[B2GP-PLYP-D3(BJ)//ωB97X-D3(BJ)] loss of CF3 from W(CF3)Cl5 to give WCl5 in the gas phase (remark: not checked against measurements): bond dissociation energy at 0 K = 1.03 eV
[ωB97M-V//ωB97X-D3(BJ)] gas-phase dissociation P(OMe)3 → P(OMe)2 + OCH3 (remark: not checked against measurements): bond dissociation energy at 0 K = 3.94 eV
[r²SCAN-D4//ωB97X-D3(BJ)] loss of NH2 from SnH(NH2) to give SnH in the gas phase (remark: not checked against measurements): bond dissociation energy at 0 K = 3.08 eV
[B2GP-PLYP-D3(BJ)//ωB97X-D3(BJ)] cleavage of the NbO2–Cl bond in gas-phase NbO2Cl (remark: not checked against measurements): bond dissociation energy at 0 K = 4.68 eV